DFT results

ordered CuAl1.5Ga0.5O4 (#166)
functional: PBEsol
mixing energy relative to CuAl2O4 and CuGa2O4 in the Fd-3m structure: 3.385 meV/atom
Poisson's ratio from the Hill-averaged bulk and shear moduli: 0.368
polycrystalline longitudinal sound velocity: 7.323 km/s
shear sound speed (polycrystalline): 3.345 km/s
Debye temperature from elastic constants: 527.6 K